DFT results

crystal & symmetry & theory & absolute value of the nuclear quadrupole coupling constant of titanium [MHz] & maximum titanium nuclear quadrupole resonance (NQR) frequency [MHz] & principal EFG component Vzz at the Al site [×10²¹ V/m²] & asymmetry parameter η of the Al EFG tensor & absolute value of the nuclear quadrupole coupling constant of aluminum [MHz] & maximum aluminum nuclear quadrupole resonance (NQR) frequency [MHz] \\
\hline
intermetallic Mn2TiAl & P4/mmm, tetragonal & r2SCAN & 19.2 & 4.12 & -1.64 & 0.00 & 5.80 & 1.74 \\